Simulation summary

rVV10 gives Hf2ZrTe3S2Se (#8) a formation energy of -1.16 eV per atom.
HSE06 gives Zn3Se2O (#36) (remark: doubtful: it includes the strain energy of another functional's geometry) a formation energy of -1.03 eV per atom.
r²SCAN predicts that MgTiIrTl (F-43m) has a formation energy of -0.23 eV per atom.
HSE06 gives Ti3MoRh2 (#123) (remark: doubtful: it includes the strain energy of another functional's geometry) a formation energy of -0.74 eV per atom.
r²SCAN gives Hf3CN2 (P-62m) a formation energy of -1.11 eV per atom.
PET-MAD-S 1.6 (machine-learned potential) gives LaSc5N6 (#164) a formation energy of -2.04 eV per atom.
r2SCAN+D3(BJ) predicts that Sr6ZrO8 (Fm-3m) has a formation energy of -3.22 eV per atom.
mBEEF predicts that YClBr2 (#12) (remark: doubtful: it includes the strain energy of another functional's geometry) has a formation energy of -2.38 eV per atom.
PET-OMAD-S (machine-learned potential) predicts that RbMgAuS2 (Cmme) has a formation energy of -1.02 eV per atom.
r²SCAN gives SrCdSSe (#160) a formation energy of -1.52 eV per atom.
SCAN gives Li2HfBr6 (R-3) (remark: doubtful: it includes the strain energy of another functional's geometry) a formation energy of -1.80 eV per atom.
PBEsol predicts that Zr4RhIn (#123) has a formation energy of -0.40 eV per atom.